Computed values

Q: What does HSE06 give for interstitial Na (Na_i) in sphalerite (zinc sulfide) (ground-state configuration along the migration path) (remark: not checked against measurements)?
A: The isotropic principal value of the elastic dipole (positive if it expands the crystal) (charge +1, Fermi level at the valence band top) is 7.5 eV.

Q: What does r2SCAN give for Mo substituting for Ga (MoGa) in GaP (gallium phosphide) (lowest-energy structure taken separately for each charge) (remark: not checked against measurements)?
A: The isotropic principal value of the elastic dipole (positive if it expands the crystal) (charge -1, Fermi level at the valence band top) is 0.5 eV.